PtVGeSi [Pm], -1.5% biaxial strain in the (001) plane | DFT-PBEsol | lattice parameter a: 5.628 Å | lattice constant b: 3.212 Å | unit-cell parameter c: 6.494 Å | density: 9.812 g/cc | average nearest-neighbor distance: 2.456 Å | min. Pt–1NN distance: 2.364 Å
In3Ga3Se2STe3, two-dimensional (2D) nanosheet | DFT-PBEsol | lattice parameter a: 6.890 Å | average nearest-neighbor distance: 2.578 Å | vertical height h between the lowest and highest atoms: 5.260 Å